Crystal & System & Theory & Remark & d$_{TS}$(Mo-C), breaking bond [Å] & Rigid-slab imaginary frequency at the first-order saddle point, given as a positive number [cm^-1] & Transition-state net Bader charge of the adsorbate [e] & ZPE correction to the forward barrier [eV] \\
\hline
reaction MoHCp(CO)3* → MoH(CO)3* + (Cp)* on Mo(110) precovered with 11.4 O per nm² & surface cell area 1.75 nm² & rev-vdW-DF2 & the layer has a lower arrangement that the search missed; the barrier may be far too high, as the path may not begin at the reactant's lowest pose; the layer rearranges into a higher form than its reference, and a lower one may exist; DFT didn't follow the whole path & 3.35 & 67 & -1.09 & -0.08 \\
Mo(CO)6* → Mo(CO)5* + CO* on tetragonal MoSi2(112) (Si-terminated) with 6.1 Cl/nm² preadsorbed & 1.65 nm² cell & rev-vdW-DF2 & the surface itself rearranges; the search may have missed a lower arrangement of the layer; may include a further rebuilding of the surface & 3.10 & 86 & -0.01 & -0.05 \\